Calculated properties

r2SCAN+rVV10 on rescaled r2SCAN geometries gives F trapped at a vacancy of Si in ZrSi2 (Cmcm) (the lowest of the inequivalent Si sites, F next to 2 Zr and 3 Si) (remark: not checked against measurements) an E$_b$ of interstitial F to the vacancy (no ZPE, E$_b$ > 0 for attraction) of 1.96 eV and a zero-point-corrected vacancy binding energy E$_{bind}$ of interstitial F (ZPE from r2SCAN, positive when binding is favorable) of 1.98 eV.